formula  space group  case  theory  result
ReSTe  R3m, #160  -  PBE+D3(BJ)  lowest optical phonon frequency at Γ (imaginary shown as negative) 104.6 cm^-1
α-LiAlO2  R-3m  -  GGA-PBE  lowest optical phonon frequency at Γ (imaginary shown as negative) 235.8 cm^-1; orientationally averaged electronic relative permittivity εr,∞ 3.096
Si2CSn  Pmm2  -  GGA-PBE  lowest optical phonon frequency at Γ (imaginary shown as negative) 137.9 cm^-1
LaCuOS  P4/nmm  -  GGA-PBEsol  lowest optical phonon frequency at Γ (imaginary shown as negative) 69.54 cm^-1; orientationally averaged electronic relative permittivity εr,∞ 7.603; long-wavelength index of refraction (isotropic average) 2.757
AgNaCl₂  R3̄m, #166  -  GGA-PBEsol  lowest optical phonon frequency at Γ (imaginary shown as negative) 86.27 cm^-1
indium arsenide (InAs)  P6₃/mmc, #194  -  PET-OMat-S (machine-learned potential)  lowest optical phonon frequency at Γ (imaginary shown as negative) 62.88 cm^-1
ZnHgTe2  R3m  -  PET-OMAD-S (machine-learned potential)  lowest optical phonon frequency at Γ (imaginary shown as negative) 24.51 cm^-1
Zn2SiGeN4  Pc  -  MACE-MPA-0 (machine-learned potential)  lowest optical phonon frequency at Γ (imaginary shown as negative) 130.5 cm^-1
Ni₂PCl  P4̄m2, #115  +3% biaxial strain parallel to (001), zero out-of-plane strain  WC  lowest optical phonon frequency at Γ (imaginary shown as negative) 108.2 cm^-1
Ge₃Si  P4̄m2, #115  -  GFN1-xTB (tight binding)  lowest optical phonon frequency at Γ (imaginary shown as negative) 69.90 cm^-1
tantalum nitride (TaN)  P6₃/mmc, #194  -4.5% biaxial strain parallel to (0001)  r²SCAN  lowest optical phonon frequency at Γ (imaginary shown as negative) 154.9 cm^-1
TiZn₂  Fd3̄m, #227  -  MACE-MPA-0 (machine-learned potential)  lowest optical phonon frequency at Γ (imaginary shown as negative) 88.47 cm^-1
Sb₂SSeTe  R3m, #160  -  PET-MAD-S 1.6+D3(BJ) (machine-learned potential)  lowest optical phonon frequency at Γ (imaginary shown as negative) 46.41 cm^-1
Zn₂SSe  P3m1, #156  -4.5% biaxial strain parallel to (0001)  GGA-PBE  lowest optical phonon frequency at Γ (imaginary shown as negative) 60.15 cm^-1
In₅BN₆  Cm, #8  -  GFN1-xTB (tight binding)  lowest optical phonon frequency at Γ (imaginary shown as negative) -513.7 cm^-1
Y₂ScBN₄  Cm, #8  -  MACE-MPA-0 (machine-learned potential)  lowest optical phonon frequency at Γ (imaginary shown as negative) -62.10 cm^-1
HfW₂VN₂  P4mm, #99  -  SevenNet-0 (machine-learned potential)  lowest optical phonon frequency at Γ (imaginary shown as negative) 82.90 cm^-1
HfSnS₄  P2/m, #10  +3% biaxial strain parallel to (100)  r2SCAN+rVV10  lowest optical phonon frequency at Γ (imaginary shown as negative) 48.12 cm^-1
LaGa2  P6/mmm  -  GGA-PBEsol  lowest optical phonon frequency at Γ (imaginary shown as negative) 49.82 cm^-1
RuPt₂Ni  P4/mmm, #123  uniaxially strained by -2.4% along [110]  GGA-PBE  lowest optical phonon frequency at Γ (imaginary shown as negative) 104.8 cm^-1
Ta2Si  I4/mcm  -  MACE-MPA-0 (machine-learned potential)  lowest optical phonon frequency at Γ (imaginary shown as negative) 89.27 cm^-1
CaH2  Fm-3m  at 4.5 GPa  vdW-DF-C09  lowest optical phonon frequency at Γ (imaginary shown as negative) 777.2 cm^-1
SiGe  Pmm2, #25  +3% biaxial strain parallel to (001)  r²SCAN  lowest optical phonon frequency at Γ (imaginary shown as negative) 80.27 cm^-1
perovskite BaZrS3  Pnma  +2% biaxial strain in the (100) plane  r²SCAN  lowest optical phonon frequency at Γ (imaginary shown as negative) 45.52 cm^-1